Simulation summary

r²SCAN predicts that V2S5 (I4/mmm) has a DOS near EF (about ±0.2 eV) of 0.624 states/eV per atom.
HSE06 gives orthorhombic HgZnSSe (Pmm2, orthorhombic) (under biaxial strain of -3% in the (001) plane) a calculated lowest direct bandgap of 1.015 eV.
r²SCAN predicts that tetragonal ordered Ta0.5Nb0.5Co3 (P4/mmm, tetragonal) (16 GPa) has a DOS near EF (about ±0.2 eV) of 0.797 states/eV per atom.
LDA gives orthorhombic PdCoSi2 (Pmc21, orthorhombic) (lattice parameters set to PtPdSi2 values) a calculated bandgap energy of 0.0 eV.
PBE predicts that CuTiO2 (R-3m) has a DOS near EF (about ±0.2 eV) of 0.567 states/eV per atom and an average electron speed at the Fermi level of 2.994 10⁵ m/s.
PBEsol gives rhombohedral Cd4MgS4Se (R3m, rhombohedral) a volume per atom of 25 Å3/atom.
PBE gives ilmenite cadmium metatitanate (R-3, rhombohedral) a crystallographic density Dx of 5.643 g cm⁻³, a mean nearest-neighbour distance of 1.966 Å, a unit-cell parameter a of 5.303 Å, a unit-cell parameter c of 15.10 Å and an average nearest-neighbor distance at the 6-coordinate Cd site of 2.354 Å. Experimentally, it has a density of 5.8 g/cm³ (ilmenite) and a = 5.248, c = 14.906 Å (ilmenite, low-temperature form).
LDA gives orthorhombic PbCoH3 (Cmcm, orthorhombic) (under biaxial strain of +2.4% in the (010) plane) a volume per atom of 11 Å3/atom.